First-principles data

Q: What does ωB97M-V/SMD//B3LYP-D4 with no outer waters give for aqueous-phase [Cu(HO$_{2}$)(H$_{2}$O)$_{5}$]2+ (octahedral, triplet, ligand bound by 1 OH, protonated at coordinated O; ligand, in any protonation state: peroxide) (remark: a ligand is largely a radical, so the oxidation state is only formal)?
A: The Wiberg bond order from Cu to the ligand's OH is 0.04, the lowest Wiberg bond order from Cu to water is 0.08 and the highest Wiberg bond order from Cu to water is 0.19.